Simulation summary

With DFT (r2SCAN), we obtain for a V_Si(H)_4 complex in the near-interface region of Si₂N₂O on Si(001) (3.5 angstroms inside the silicon from interface 1) (remark: one site in one model; this method missed its lab check) a Si-H bond length (charge state 0) of 1.486 Å, a harmonic Si-H stretch wavenumber (charge state 0) of 2205 cm-1, an anharmonic Si-H stretch wavenumber (charge state 0) of 2136 cm-1, a harmonic Si-D stretch wavenumber (charge state 0) of 1587 cm-1 and an anharmonic Si-D stretch wavenumber (charge state 0) of 1551 cm-1.